Crystal; Symmetry; System; Functional; Result; measured
ordered InP₀.₄As₀.₄Sb₀.₂; Cm; +1.6% uniaxial strain along [100], other dimensions held; HISS+SOC; "computed lowest direct bandgap 0.659 eV; strain energy per atom 2.687 meV per atom; tension-positive uniaxial stress 1.910 GPa"; -
BTaO₄; F-43m; -; HSE06; computed lowest direct bandgap 6.412 eV; -
ordered MgSe₀.₂₅Te₀.₇₅; R3m; -; N12; computed lowest direct bandgap 1.929 eV; -
HfPt2Se6; R-3; -; DD-RSH-CAM; computed lowest direct bandgap 1.567 eV; -
NaHf2N3; P-3m1; -; PBE0-1/3; computed lowest direct bandgap 5.151 eV; -
BaCd2O3; Immm; -; HSE06; computed lowest direct bandgap 1.857 eV; -
ordered Sn₀.₂₅Si₀.₇₅; R3m; -0.8% biaxial strain in the (0001) plane; B1WC; computed lowest direct bandgap 1.212 eV; -
ZnAl₂SeTe₃; P1; -2.25% uniaxial strain along [001], other dimensions held; HSE06; computed lowest direct bandgap 2.530 eV; -
ordered GaTe₀.₇₅Se₀.₂₅; Pm; +3% shear strain between [100] and [010]; RS-DDH; computed lowest direct bandgap 1.220 eV; -
irarsite (IrAsS); P2₁3; -; rMGGAC; computed lowest direct bandgap 2.725 eV; -
hexagonal perovskite BaNiO₃; -; +0.75% biaxial strain in the (10-10) plane; LDA; computed lowest direct bandgap 1.133 eV; -
InGeSbSe₄; R3m; +2.25% shear strain between [11-20] and [0001]; r²SCANh; computed lowest direct bandgap 0.359 eV; -
ordered K₀.₅Rb₀.₅HF₂; I422; at 8 GPa; PBE0; computed lowest direct bandgap 10.60 eV; -
Cs2Rb2NaAg3S4; Fmm2; -; HSEsol; computed lowest direct bandgap 2.028 eV; -
Ba₂TlSbO₆; I4/m; -; rVV10; computed lowest direct bandgap 0.454 eV; -
lithium niobate-type MgTiO₃; -; -1% uniaxial strain along [11-20]; HSE06; computed lowest direct bandgap 5.317 eV; unstrained MgTiO3 (geikielite, R-3): band gap = 3.7 eV